Calculated properties

NH2/NH-terminated amorphous Si3N4 (4.3 NH2/nm², 4.3 NH/nm²), (cyclopentadienyl)tris(dimethylamido)hafnium adsorbed on a full inhibitor layer of 2,2,6,6-tetramethyl-3,5-heptanedione (enol) (bound by Hthd + NH2* → C11H19O2* + NH3; 1.7 per nm²), less one molecule per cell,, in-plane cell area 1.16 nm² | HSE06-D3(BJ)//r2SCAN+rVV10 (remark: not checked against measurements; one patch of a glass that a learned potential made; the reference layer relaxed to a lower form; the slab has a lower form) | molecular adsorption energy (negative if bound) -0.98 eV